| compound | space group | case | theory | remark | result |
|---|---|---|---|---|---|
| LaH2I | P-3m1 | +1.8% shear strain between [11-20] and [0001] | rVV10 | - | energy relative to the unstrained cell 0.210 meV/atom; shear stress 0.171 GPa |
| L12 MnNi3 | - | -1.6% isotropic strain within the (001) plane | MACE-MPA-0 (machine-learned potential) | - | energy relative to the unstrained cell 5.601 meV/atom; mean in-plane stress, positive in tension -5.062 GPa |
| CsCl-type TiCo | - | +2% isotropic strain within the (110) plane | LDA | doubtful | energy relative to the unstrained cell 6.439 meV/atom; mean in-plane stress, positive in tension 4.391 GPa |
| BaCaAs2 | P-6m2 | +2% uniaxial strain along [1-100], other dimensions held | SG4 | - | energy relative to the unstrained cell 2.647 meV/atom; uniaxial stress, positive in tension 1.446 GPa |
| Si3Ge2Sn | I-4m2, tetragonal | -3.6% [001] uniaxial strain, lateral dimensions fixed | GFN1-xTB (tight binding) | - | energy relative to the unstrained cell 11.27 meV/atom; uniaxial stress, positive in tension -4.222 GPa |
| Hg2Zn3Se4Te | R3m, rhombohedral | -1% isotropic strain within the (0001) plane | SevenNet-l3i5+D3(BJ) (machine-learned potential) | - | energy relative to the unstrained cell 1.437 meV/atom; mean in-plane stress, positive in tension -0.879 GPa |
| ferroelectric lithium tantalate | - | under biaxial strain of +1.6% in the (10-10) plane, other dimensions fixed | r²SCAN | - | energy relative to the unstrained cell 5.589 meV/atom; mean in-plane stress, positive in tension 5.110 GPa |
| InGa3As4 (indium gallium arsenide) | Pmm2, orthorhombic | under biaxial strain of +1% in the (010) plane, other dimensions fixed | LDA | - | energy relative to the unstrained cell 2.454 meV/atom; mean in-plane stress, positive in tension 1.579 GPa |
| Cd4SSe2Te | R3m, rhombohedral | under biaxial strain of +2% in the (10-10) plane, other dimensions fixed | LDA | - | energy relative to the unstrained cell 8.078 meV/atom; mean in-plane stress, positive in tension 2.209 GPa |
| PtS (platinum(II) sulfide) | P4_2/m, tetragonal | -0.75% isotropic strain within the (001) plane | LDA | - | energy relative to the unstrained cell 1.530 meV/atom; mean in-plane stress, positive in tension -1.996 GPa |
| Mg2Cd3S5 | R-3m | +1% biaxial strain in the (10-10) plane | PBEsol | - | energy relative to the unstrained cell 1.730 meV/atom; mean in-plane stress, positive in tension 1.454 GPa |
| Cu2ZnSnSe3Te | Cm, monoclinic | -2.4% isotropic strain within the (001) plane | HSE06 | - | energy relative to the unstrained cell 6.662 meV/atom; mean in-plane stress, positive in tension -1.840 GPa |
| AlBN2 | Pmn21 | -1% biaxial strain in the (001) plane | PET-MAD-S 1.6+D3(BJ) (machine-learned potential) | - | energy relative to the unstrained cell 3.034 meV/atom; mean in-plane stress, positive in tension -6.229 GPa |
| Mg2CuAlSe4 (magnesium copper aluminum selenide) | I-42m, tetragonal | +1.5% isotropic strain within the (100) plane | PBEsol | - | energy relative to the unstrained cell 1.825 meV/atom; mean in-plane stress, positive in tension 0.818 GPa |
| AlSiTe | R-3m, rhombohedral | shear strain of +4.5% between the [1-100] and [0001] directions | rev-vdW-DF2 | - | energy relative to the unstrained cell 2.511 meV/atom; shear stress 0.688 GPa |
| Sc3InN4 (scandium indium nitride) | P4/mmm, tetragonal | uniaxially strained by +1.5% along [001] | PBEsol | - | energy relative to the unstrained cell 2.224 meV/atom; uniaxial stress, positive in tension 4.082 GPa |